Calculated properties

formula; symmetry; case; functional; remark; result
Pt; -; slab cut parallel to the (111) plane, roughly 9 Å in thickness, outermost Pt sites occupied by Ir; WC; -; vacuum work function 5.79 eV
PdAu; R-3m; -; PBE; doubtful; density of electronic states g(E) within roughly 0.4 eV on either side of the Fermi level 0.662 states/eV per atom
Co₃S₄; I4₁/amd; -; PBEsol; -; density of electronic states g(E) within roughly 0.4 eV on either side of the Fermi level 0.595 states/eV per atom
SnPt2S3Se3; Cm; -; LDA; -; enthalpy of formation -0.48 eV per atom